Computed values

## single Cu adatom on Ru(0001) with Mo in a quarter of its top layer
transition-state theory on PBEsol with r2SCAN+rVV10's prefactor results
remark: not checked against measurements; the added element's arrangement is assumed
adatom hop rate per path along the easy diffusion direction at 25 °C: 2.1e+08 s⁻¹
adatom hop rate per path along the easy diffusion direction at 100 °C: 1.3e+09 s⁻¹
adatom hop rate per path along the easy diffusion direction at 250 °C: 1.1e+10 s⁻¹
adatom hop rate per path along the easy diffusion direction at 400 °C: 3.4e+10 s⁻¹

## Ag_1 on Cu(100)
transition-state theory on r2SCAN+rVV10 results
remark: this method missed its lab check on barriers
adatom hop rate per path along the easy diffusion direction at 25 °C: 92000 s⁻¹
adatom hop rate per path along the easy diffusion direction at 100 °C: 2.8e+06 s⁻¹
adatom hop rate per path along the easy diffusion direction at 250 °C: 1.4e+08 s⁻¹
adatom hop rate per path along the easy diffusion direction at 400 °C: 1.2e+09 s⁻¹

## a single Mo adatom on W(110) with Mo in a quarter of its top layer
transition-state theory on r2SCAN+rVV10 results
remark: not checked against measurements; the added element's arrangement is assumed
adatom hop rate per path along the easy diffusion direction at 25 °C: 0.034 s⁻¹
adatom hop rate per path along the easy diffusion direction at 100 °C: 20 s⁻¹
adatom hop rate per path along the easy diffusion direction at 250 °C: 29000 s⁻¹
adatom hop rate per path along the easy diffusion direction at 400 °C: 1.7e+06 s⁻¹

## W_1 on Mo(100)
transition-state theory on RPBE with PBEsol's prefactor results
remark: the same calculation in r2SCAN+rVV10 missed its lab check on barriers
adatom hop rate per path along the easy diffusion direction at 25 °C: 1.9e-24 s⁻¹
adatom hop rate per path along the easy diffusion direction at 100 °C: 3.4e-17 s⁻¹
adatom hop rate per path along the easy diffusion direction at 250 °C: 6.7e-09 s⁻¹
adatom hop rate per path along the easy diffusion direction at 400 °C: 0.00026 s⁻¹